DFT results

According to DD-PBE0 on HSE06 geometries, antisite As on the Ga sublattice paired with Sn substituting for Ga in GaAs (charge 0, spin 1/2, about Cs symmetry, nucleus: As with 3 As at 2.51 Å, part of the defect and with the most spin) (remark: the isotropic part lacks core polarization) has an isotropic part of the ⁷⁵As hyperfine interaction of 918 MHz and a ⁷⁵As anisotropic hyperfine constant b (A∥ = a + 2b) of 120 MHz. At the HSE06 hybrid DFT level, As substituting for Si paired with Zr substituting for Si in alpha-quartz SiO2 (P3_221, #154) (charge 0, spin 1/2, about C1 symmetry, nucleus: As with 4 O at 1.72 to 1.86 Å, part of the defect and with the most spin) (remark: this charge is never the stable one; the isotropic part lacks core polarization; in a test radical the isotropic part was over 25% off the all-electron value) shows an isotropic part of the ⁷⁵As hyperfine interaction of 4015 MHz and a ⁷⁵As anisotropic hyperfine constant b (A∥ = a + 2b) of 106 MHz.